## SiH2I2* → SiH2I* + I* on a CoSi(100) slab (Co/Si-terminated) with a preadsorbed EtCp coverage of 1.9 nm⁻², surface cell area 1.56 nm²
rev-vdW-DF2 results
remark: the barrier may be too low, as DFT didn't follow the whole path
d_TS(I-Si), breaking bond: 3.86 angstrom
imaginary frequency of the transition state (magnitude, rigid slab): 28 cm^-1
net QTAIM charge on the adsorbate in the transition state: -0.44 e
ZPE(TS) − ZPE(reactant state): -0.02 eV